Simulation summary

With PET-MAD-S 1.6 (machine-learned potential), we obtain for GeSi4Sn3 [#3] a lowest zone-center optical phonon frequency (negative if imaginary) of 60.89 cm^-1.

Calculations on AsSeBr [R3m] with rev-vdW-DF2 yield a theoretical density of 4.947 g/cm³, an average nearest-neighbor distance of 2.698 Å, a unit-cell parameter a of 3.781 Å, a c-axis lattice parameter of 19.02 Å and an average nearest-neighbor distance at the 6-coordinate As site of 2.736 Å.

Calculations on MgPtRhIn [F-43m] with r2SCAN meta-GGA yield a cell volume per atom of 16 Å3/atom.

With r2SCAN meta-GGA, we obtain for Mo2GeSi3 [Amm2] a lowest zone-center optical phonon frequency (negative if imaginary) of 182.2 cm^-1.

With r2SCAN meta-GGA, we obtain for Hg2S2Te3Zn3 [#160] (remark: doubtful: two programs disagree under PBEsol) a c-axis lattice parameter of 52.35 Å.

With GGA-PBEsol, we obtain for In2Te5 [#87] a C13 of 8.36 GPa, a C33 of 54.12 GPa, a C44 of 12.07 GPa, a VRH Poisson's ratio of 0.196, an isotropic aggregate V_P of 2.550 km s⁻¹ and a S-wave velocity of the polycrystalline material of 1.568 km s⁻¹.

With rSCAN, we obtain for AgCd2Sc [#225] (at the lattice parameters of ScAgZn2) an electronic density of states near the Fermi level (within about 0.2 eV) of 0.340 states/eV per atom and an average band velocity magnitude at E_F of 6.323 10⁵ m/s.

Calculations on CdMgS4Zn2 [#8] (under biaxial strain of +2.4% in the (001) plane, other dimensions fixed) with GGA-PBEsol yield a theoretical bandgap energy of 1.7 eV.

Calculations on Al7P4Sb3 [#146] with GGA-PBEsol yield a bulk modulus K of 70 GPa.

Calculations on GeHfO8Zr2 [#35] (at the lattice parameters of HfTi2GeO8) with GGA-PBEsol (remark: without LO-TO splitting) yield a highest optical phonon frequency at Γ of 909 cm^-1.

Calculations on Au4Mn [#12] with HSEsol (remark: not the ground state) yield a magnetization M of 0.0 μB per atom. Experiment gives Au4Mn (Ni4Mo type, I4/m) a saturation moment per atom of 0.83 μB (0 K, ordered state).

Calculations on Ge5SiSn2 [#8] (+3% equibiaxial strain in (001)) with DFT-LDA yield a lowest zone-center optical phonon frequency (negative if imaginary) of 52.73 cm^-1.

Calculations on InKS [#11] (+3% equibiaxial strain in (001)) with OFR2 yield an E(ε) − E(0) of 3.173 meV atom⁻¹ and an average in-plane stress (σ_xx + σ_yy)/2 (tensile > 0) of 0.720 GPa.

With GGA-PBEsol, we obtain for Cd2HgMgS4 [#160] an average electron effective mass of 0.10 m_e.

With PET-MAD-S 1.6 (machine-learned potential), we obtain for FHMg [#24] a cell volume per atom of 21 Å3/atom.

Calculations on Ag3LaPt2 [#191] with GGA-PBEsol yield a lowest zone-center optical phonon frequency (negative if imaginary) of 42.23 cm^-1, a phonon-limited basal-plane resistivity at room temperature of 21.83 μΩ cm, a phonon-limited electrical resistivity ρ_c at room temperature of 5.631 μΩ cm, an electron-phonon coupling constant λ of 0.179 and a 300 K electron mean free path of 18.77 nm.

With r2SCAN meta-GGA, we obtain for GePb4Sn [#156] a lowest zone-center optical phonon frequency (negative if imaginary) of 13.64 cm^-1.

With GGA-PBEsol, we obtain for MnBeZn2O4 [I-42m] (-1.6% uniaxial strain along [110]) a cell volume per atom of 10 Å3/atom.

Calculations on Ba2H6Ru [#225] with r2SCAN meta-GGA yield a lowest zone-center optical phonon frequency (negative if imaginary) of 100.3 cm^-1, a relative permittivity ε_r (electronic contribution, averaged over directions) of 4.147, a zero-frequency electronic refractive index (directional average) of 2.037 and a double refraction (n_e − n_o) of 0.000.

Calculations on L10 MnPd [P4/mmm] (+3% uniaxial strain along [001], other dimensions held) with rSCAN yield a magnetization M of 0.0 μB per atom.

With HSE06 hybrid DFT, we obtain for MoSe2Te2Zr [#156] a theoretical bandgap energy of 0.0 eV.

Calculations on C3Ta3TiW2 [#156] with optB86b-vdW yield a theoretical bandgap energy of 0.0 eV.

Calculations on CoMn2Ni3Sc2 [#69] with r2SCAN meta-GGA (remark: without LO-TO splitting) yield a highest optical phonon frequency at Γ of 307 cm^-1.

With MS-B86bl, we obtain for AuHfSc2 [#123] an electronic density of states near the Fermi level (within about 0.2 eV) of 0.928 states/eV per atom and an average band velocity magnitude at E_F of 3.055 10⁵ m/s.